First-principles data

formula	space group	functional	median phonon energy weighted by contribution to the resistivity at 77 K [meV]
TiRh4Zn2Al	P4/mmm, tetragonal	DFT-r2SCAN	17